Calculated properties

optB88-vdW//rev-vdW-DF2 gives the formation of cyclo[CH2CH2CH2CHCHCH]* and H* from cyclo[CH2CH2CH2CH2CHCH]* on the Si termination of tetragonal MoSi2(112) (remark: the same calculation in rev-vdW-DF2 missed its lab check) an activation barrier from the adsorbed reactant of 0.80 eV and an energy of the transition state relative to the gas-phase reactant of -0.50 eV. DFT (r2SCAN) predicts that an O atom (bonded to 2 In, 1 Ga and 1 Zn; 3.01 Å from the defect) at an O vacancy (charge 0; the missing O was bonded to 2 Ga and 1 Zn; nearest metals Zn at 1.4 Å, Ga at 1.7 Å, Ga at 2.8 Å, Ga at 3.6 Å and In at 3.7 Å) in amorphous InGaZnO4 of low density (5.24 g/cm³) (remark: not checked against measurements; a learned potential made the glass; with the core hole its sign may differ) has an initial-state O 1s binding-energy shift (relative to its element's mean in the defect-free film) of 0.02 eV and an initial-state O 1s binding-energy shift (relative to the same atom without the defect) of 0.24 eV. rev-vdW-DF2//r2SCAN+rVV10 predicts that the reaction Al* + TaCl5(g) → [1 Ta in Al's place, with 2 Cl adsorbed]* + AlCl3(g) at a top Al atom (originally bonded to 3 O) on bare amorphous Al2O3 surface (1.11 nm² cell) (remark: not checked against measurements; one patch of a glass that a learned potential made) has a reaction energy of the conversion of -1.54 eV. scalar-relativistic LDA predicts that a free pair of neutral zirconium and antimony atoms (lowest electronic state found, relative to the separate atoms) (remark: not checked against measurements) has an interaction energy (0.8 Å apart) of 594.3 eV, an interaction energy (0.9 Å apart) of 369.0 eV, an interaction energy (1 Å apart) of 239.1 eV, an interaction energy (1.1 Å apart) of 159.1 eV, an interaction energy (1.2 Å apart) of 107.0 eV and an interaction energy (1.3 Å apart) of 71.51 eV. LAK on r2SCAN geometries predicts that an O atom (bonded to 3 Ga; 3.42 Å from the defect) (the lower in coupling of 2 such) at an O vacancy holding one H (charge +1; as H on metal; the missing O was bonded to 2 Ga and 1 Zn; nearest metals Ga at 1.9 Å, Ga at 2.0 Å, Ga at 3.2 Å, Ga at 3.3 Å and Zn at 3.5 Å) in a-Ga-Zn-O (cation ratio Ga:Zn = 5:1) (remark: such values missed their lab check; a learned potential made the glass) has a quadrupole coupling C_Q of ¹⁷O of 5.07 MHz. DFT (LDA) predicts that In,Ta-codoped polar orthorhombic Hf0.5Zr0.5O2 (Pca2₁) with 6.25% In and 6.25% Ta on the cation sites (stress-free, one quasi-random Hf14Zr14In2Ta2O64 cell, uniform polarization reversal with the polar and spacer layers swapping roles) (remark: not checked against measurements) has an energy of the reversed state relative to the start, with the dopants left in place of 0.5 meV per formula unit and a spontaneous polarization (half the charge switched along c) of 56.5 μC/cm². hybrid DFT (HSE06) gives an N dangling bond (backed by three Ga) with O in place of the N near the interface of Al2SiO5 on GaN(0001) (1.2 Å into the GaN from interface 2, the N face, (000-1), of GaN against Al2SiO5) (remark: one site in one model; not checked against measurements) a passivation reaction energy (negative if exothermic) exchanging atoms with O2 molecules and N2 molecules (Fermi level at mid-gap of GaN) of -4.36 eV. rev-vdW-DF2//r2SCAN+rVV10 gives MoO2Cl2 adsorbed on a full inhibitor layer of C6H6 (bound by C6H6 → C6H5* + ½ H2; 2.6 per nm²), less one molecule per cell, on Mo (110), bare (1.54 nm² cell) (remark: not checked against measurements) a molecular adsorption energy (negative if bound) of -5.06 eV. r2SCAN+rVV10//rev-vdW-DF2 gives atomic chlorine adsorbed as a layer on Hf/N-terminated HfN(100) (1.03 nm² cell) (remark: not checked against measurements; the surface itself rearranges; at best metastable in rev-vdW-DF2; a forced packing, past saturation; the program warned about an electronic state) a mean formation energy per adsorbate (12.7 per nm², against Cl2(g)) of -2.33 eV. HSE06 on r2SCAN geometries gives an In atom (neighbours O at 2.10, 2.12, 2.15, 2.30 and 2.44 Å; nearest metal Ga at 3.16 Å; 4.57 Å from the defect) at an O vacancy (charge +1; the missing O was bonded to 1 In, 1 Ga and 1 Zn; nearest metals Ga at 1.7 Å, In at 1.9 Å, Zn at 2.0 Å, Ga at 3.2 Å and Zn at 3.5 Å) in amorphous In-Ga-Zn oxide (In:Ga:Zn = 2:1:1) (remark: not checked against measurements; a learned potential made the glass; this method's Ga and In couplings were 30 to 70% too small in two measured radicals; the isotropic part lacks core polarization; this form is never the stable one in HSE06) an isotropic ¹¹⁵In hyperfine coupling of 136 MHz, a principal ¹¹⁵In hyperfine value (smallest in size) of 130 MHz, a principal ¹¹⁵In hyperfine value (middle in size) of 130 MHz and a principal ¹¹⁵In hyperfine value (largest in size) of 149 MHz. PBE0-D3(BJ)//ωB97X-D3(BJ) predicts that the product complex of the gas-phase ligand exchange TiBr4 + Al(CH3)3 → Ti(CH3)Br3 + Al(CH3)2Br (singlet) (remark: not checked against measurements) has an enthalpy at 298 K relative to the separated reactants of -71.7 kJ/mol. DFT (LDA) predicts that polar orthorhombic Hf0.5Zr0.5O2 whose cation sites are 3.12% Ga and 3.12% Sc, with 1.56% of the O sites vacant to compensate (stress-free, one quasi-random Hf15Zr15GaScO63 cell, uniform polarization reversal with oxygen crossing the cation planes, through Pbcm) (remark: not checked against measurements) has a switching barrier of 133.1 meV per formula unit, an energy of the reversed state relative to the start, with the dopants left in place of 0.0 meV per formula unit and a spontaneous polarization (half the charge switched along c) of 67.9 μC/cm². scalar-relativistic ωB97M-V predicts that a free pair of neutral niobium and silver atoms (lowest electronic state found, head-on collision, by centre-of-mass energy) (remark: not checked against measurements) has a distance of closest approach (at 1000 eV) of 0.689 Å and a distance of closest approach (at 3000 eV) of 0.4877 Å. hybrid DFT (HSE06) predicts that the Va_Hf–Va_O complex in monoclinic HfO2 (in its lowest form at each charge) (remark: not checked against measurements) has a relaxation volume (charge -3, Fermi level at the valence band top) of 6.5 Å³ and a relaxation volume (charge -3, Fermi level at the conduction band bottom) of 6.3 Å³. r2SCAN ΔSCF on r2SCAN+rVV10 geometries predicts that a surface Si atom (bonded to H and 3 O; 3.5 Å below the adsorbate-free surface's top heavy atom) beside reacted BH3 (split into BH2 (on O) and H (on Si)) on amorphous SiO2 with 4.1 OH per nm² (coverage 0.69 per nm²) (remark: its lab check passed, but had no case like this; one small patch, and a learned potential made the glass; the surface is metastable, as it has a lower form; other products may be lower) has a core-level Si 2p3/2 binding energy (from the vacuum level of the adsorbate-free surface, calibrated to one measured line) of 108.38 eV, a core-level Si 2p3/2 binding-energy shift (relative to the substrate's own line) of -0.48 eV, an initial-state part of the Si 2p3/2 shift (relative to the substrate's own line) of -0.39 eV and a final-state (screening) part of the Si 2p3/2 shift (relative to the substrate's own line) of -0.09 eV. HSE06 ΔSCF on r2SCAN geometries gives the O_i–O_i complex in monoclinic ZrO2 (P21/c, #14) (charge -2, atom: Zr with 9 O at 2.08 to 2.74 Å, 2.1 Å from the defect) (remark: such values missed their lab check, which had only other elements) a core-level Zr 3d binding-energy shift (relative to the perfect crystal) of -0.60 eV.